DFT results

1. V₅Al₃ [I4/mmm]: GGA-PBEsol E_f -0.14 eV per atom
2. Y₃Zr₃TaN₈ [R3̄m], neutral Ta interstitial, 60-atom supercell, referenced to the pure elements: r2SCAN+SOC (remark: doubtful) defect formation energy 0.27 eV
3. Nb2CrRuN2 [P4mm], neutral Ru-on-Cr antisite, 24-atom cell, from the pure elements: GGA-PBEsol defect formation energy 0.76 eV
4. TiMnO₄ [P2/c], (001) face, d_slab = 7.3 Å: PBEsol+U (remark: not the ground state) total magnetic moment per atom 0.50 μB per atom